First-principles data

Nb3Cu2 intermetallic [No. 139] was studied in PBEsol, where its bulk modulus equals 177 GPa.

Within PBEsol, TiAu2Cu intermetallic [No. 123] is found to have a total magnetic moment per atom of 0.15 Bohr magnetons per atom.

Within r2SCAN, Mg2SeTe [No. 123] (remark: without LO-TO splitting) is found to have a highest Γ-point phonon frequency of 242 cm^-1.

Within SevenNet-l3i5 (machine-learned potential), MoFe2GaN [P4/mmm] is found to have a formation enthalpy of -0.20 eV/atom.

Within r2SCAN+D3(BJ), Hf2ZrSe2Te4 [No. 156] (+1.6% uniaxial strain along [11-20]) is found to have an average transverse strain of -0.329 %.

Zn2SSe [No. 115] was studied in Stillinger-Weber (force field), where its V/N equals 21.5 Å3/atom.

FrK3Br4 (francium potassium bromide) [No. 65] (on the lattice of FrRb3Br4) was studied in PET-MAD-S 1.6 (machine-learned potential) (remark: without LO-TO splitting), where its highest Γ-point phonon frequency equals 118 cm^-1.

Within MACE-MPA-0 (machine-learned potential), GaAl2As2Sb [No. 6] is found to have a θD^el of 297.3 K.

NbPtS3Se [No. 156] was studied in HSE06+D3(BJ), where its DOS within ~0.2 eV of EF equals 0.398 states/eV per atom.

VIr5 intermetallic [No. 123] (on the lattice of VPt5) was studied in MACE-MPA-0 (machine-learned potential) (remark: without LO-TO splitting), where its highest Γ-point phonon frequency equals 181 cm^-1.

Within PBEsol+DMFT, BaNi2Si2N [I4/mmm] is found to have a largest screened d-shell local moment in the paramagnetic phase of 0.066 Bohr magnetons, a largest instantaneous d-electron local moment of 0.977 Bohr magnetons and a quasi-particle mass in units of the bare band mass of 1.194.

Within r2SCAN, Pb3HgS2Te2 [P3m1] (on the lattice of Cd3HgS2Te2) (remark: without LO-TO splitting) is found to have a highest Γ-point phonon frequency of 258 cm^-1.

Within HSE06, Cd3Cu2ZnO6 (cadmium copper zinc oxide) [No. 5] is found to have a V/N of 16.5 Å3/atom.

Ge5Si2C [P3m1] (+1.5% uniaxial strain along [11-20], other dimensions held) was studied in HISS, where its DOS within ~0.2 eV of EF equals 0.028 states/eV per atom, its energy difference ΔE with respect to the unstrained lattice equals 2.402 meV/atom and its uniaxial stress σ (positive in tension) equals 2.695 GPa.

Mg2AlNbO6 (magnesium aluminum niobium oxide) [No. 225] was studied in AM05 (remark: doubtful), where its directional harmonic mean hole mass ⟨1/mh*⟩⁻¹ equals 1.424 m_e.

Within PET-MAD-S 1.6 (machine-learned potential), LaPdSn intermetallic [No. 194] (remark: doubtful: it relaxed to a cell whose proportions differ from the given one's by over 8%) is found to have a G_Hill of 17.46 GPa, a Young's modulus E in the Hill approximation of 48.16 GPa, a Poisson's ratio from the Hill-averaged bulk and shear moduli of 0.380, an aggregate compressional wave velocity VP of 3.378 km s⁻¹, a S-wave velocity of the polycrystalline material of 1.489 km s⁻¹ and a θD^el of 169.8 K.